{"compound": "VPtGa", "space_group": "Cmcm", "system": "-4.5% [010] uniaxial strain, lateral dimensions fixed", "method": "PBEsol", "net moment [μB/atom]": 0.0}
{"compound": "MgFeIrSn", "space_group": "F-43m", "method": "LDA", "net moment [μB/atom]": 0.0}
{"compound": "C2CuN2Se2", "space_group": "C2/m", "method": "optB88-vdW", "net moment [μB/atom]": 0.0}
{"compound": "Ba2UCuO6", "space_group": "I4/mmm", "method": "CAM-B3LYP", "net moment [μB/atom]": 0.1}
{"compound": "PuIn3", "space_group": "P4/mmm", "system": "+2.4% biaxial strain parallel to (001)", "method": "r2SCAN", "remark": "not the ground state", "net moment [μB/atom]": 0.0}
{"compound": "Ce2CuRuSi2", "space_group": "P-4m2", "method": "PBEsol", "net moment [μB/atom]": 0.2}
{"compound": "L12 TiCo3", "space_group": "Pm-3m", "system": "+3% biaxial strain in the (110) plane, other dimensions held", "method": "WC", "net moment [μB/atom]": 0.7}
{"compound": "Y2CoCrO6", "space_group": "R-3", "system": "at the lattice parameters of La2CoCrO6", "method": "BEEF-vdW", "net moment [μB/atom]": 0.3}
{"compound": "FeB-type manganese monoboride", "space_group": "Pnma", "system": "[010] axis strained uniaxially by -0.75%", "method": "PBEsol", "net moment [μB/atom]": 0.9, "experiment": "unstrained MnB (Pnma): saturation moment per atom 0.96 μB"}
{"compound": "GdRuGe2", "space_group": "P2_1/m", "method": "MS-B86bl", "net moment [μB/atom]": 1.8}
{"compound": "TmIn3", "space_group": "Pm-3m", "method": "PBEsol+SOC", "net moment [μB/atom]": 0.3}
{"compound": "FeSi", "space_group": "P21/c", "method": "SOGGA", "net moment [μB/atom]": 0.4, "experiment": "FeSi (phase not stated): saturation moment per atom 0.1 μB (5 K, disordered alloy, per Fe atom, magnetisation measurements)"}
{"compound": "Ru7Al2", "space_group": "P-3m1", "method": "BEEF-vdW", "net moment [μB/atom]": 0.2}
{"compound": "Fe6CdSi", "space_group": "R-3m", "system": "ferromagnetic", "method": "WC", "net moment [μB/atom]": 1.5}
{"compound": "CeAu2In", "space_group": "Fm-3m", "method": "HSE06", "net moment [μB/atom]": 0.3}
{"compound": "Ce2STeH2", "space_group": "P-3m1", "method": "r2SCAN", "net moment [μB/atom]": 0.3}
{"compound": "Mo4VCo5", "space_group": "P4/mmm", "system": "at the lattice parameters of Nb4VCo5", "method": "PBEsol", "remark": "doubtful", "net moment [μB/atom]": 0.2}
{"compound": "MnPd5Bi", "space_group": "P4/mmm", "system": "spin-parallel state", "method": "PBEsol", "net moment [μB/atom]": 0.6}
{"compound": "CoFe", "space_group": "P-3m1", "method": "PBEsol", "net moment [μB/atom]": 2.2, "experiment": "CoFe (CuZn type, Pm-3m): saturation moment per atom 2.35 μB (0 K, ordered state)"}
{"compound": "TiMnFePt", "space_group": "Pmmm", "method": "PBEsol", "net moment [μB/atom]": 1.1}
{"compound": "Zn3PrBi2", "space_group": "P-3m1", "system": "+2.4% biaxial strain parallel to (0001)", "method": "r2SCAN", "net moment [μB/atom]": 0.4}
{"compound": "IrNi3Ag4", "space_group": "R3m", "method": "r2SCAN", "net moment [μB/atom]": 0.3}
{"compound": "BaFeSbO6", "space_group": "P312", "system": "(0001)-layered antiferromagnetic order", "method": "PBEsol", "net moment [μB/atom]": 0.0}
{"compound": "V2Al5Fe", "space_group": "Cmmm", "method": "MS-PBEl", "net moment [μB/atom]": 0.6}
{"compound": "VMoMnGe", "space_group": "F-43m", "method": "PBEsol+SOC", "remark": "not the ground state; doubtful", "net moment [μB/atom]": 0.5}
{"compound": "Fe4IrPdGe2", "space_group": "P-4m2", "method": "PBEsol", "net moment [μB/atom]": 1.2}
{"compound": "Re4Mn9Co", "space_group": "P6_3/mmc", "method": "PBE", "net moment [μB/atom]": 1.8}
{"compound": "K2MnCl4Br2", "space_group": "I4/mmm", "system": "[001] axis strained uniaxially by +1.2%", "method": "LDA", "net moment [μB/atom]": 0.3}
{"compound": "CrFe2Rh", "space_group": "I4/mmm", "method": "TASK", "net moment [μB/atom]": 2.3}
{"compound": "Sc4FeCo3", "space_group": "P4/mmm", "method": "r2SCAN", "net moment [μB/atom]": 0.3}
{"compound": "Ca3HfMn2O9", "space_group": "P-3m1", "system": "at the lattice parameters of Sr3HfMn2O9", "method": "PBEsol", "net moment [μB/atom]": 0.0}
{"compound": "Hf4VSSe9", "space_group": "P3m1", "method": "vdW-DF2", "net moment [μB/atom]": 0.1}